Calculated properties

We ran r²SCAN on Ba2SrSi6O12N2 in P-3 (at 600 K) and found that its lattice contribution to the thermal conductivity is 1.9 W/m·K, its lattice contribution to thermal conductivity in the isotopically pure limit is 1.9 W/m·K, its lattice thermal conductivity of a polycrystal with 100 nm grains is 1.7 W/m·K, its thermal diffusivity α (lattice only) is 0.71 mm²/s, its isochoric volumetric heat capacity is 2.65 MJ/(m³ K) and its heat-capacity-weighted anharmonic linewidth-to-frequency ratio in percent is 3.5.

We ran r²SCAN+rVV10 on orthorhombic C12H16N6Zn in #70 and found that its mean on-site force constant Φ_ii of Zn is 202 N/m, its mean on-site force constant Φ_ii of C is 803 N/m, its mean on-site force constant Φ_ii of N is 655 N/m and its mean on-site force constant Φ_ii of H is 235 N/m.